First-principles data

WMnFeAl (space group F-43m) by PBEsol (remark: without LO-TO splitting) → top zone-centre optical mode 359 1/cm
Nb2 Pd3 Zn6 Zr1 (space group Imm2) by PET-MAD-S 1.6 (machine-learned potential) → Voigt–Reuss–Hill shear modulus 35.18 GPa, VRH-averaged elastic modulus E 97.40 GPa, Poisson's ratio ν_H in the Hill approximation 0.384, longitudinal sound velocity v_l (polycrystalline) 4.591 km/s, shear sound speed (polycrystalline) 1.991 km/s, Debye temperature Θ_D from the average sound velocity 269.1 K
ordered Sn₀.₂₅Ge₀.₇₅Te (space group P3m1) by LDA → density of states within about 0.4 eV of the Fermi energy 0.142 states/eV per atom
SC16 gallium arsenide (space group Pa3̄), under uniaxial strain of +3% in the [001] direction by r2SCAN50 → total energy per atom referenced to zero strain 8.796 meV atom⁻¹, σ_uniaxial (tensile > 0) 4.458 GPa
Ag1 Al2 Cu1 (space group Cmme), in the unit cell of IrCuAl₂ by LDA → density of states within about 0.2 eV of the Fermi energy 0.321 states/eV per atom
RbGeP (space group R3m) by OFR2 → average volume per atom 26.4 A^3/atom
Ba1 In2 O4 (space group Fd3̄m) by r2SCAN+D3(BJ) → electron effective mass 0.31 m0
Ag1 B1 S2 (space group C2/m) by PBEsol → incompressibility 55 GPa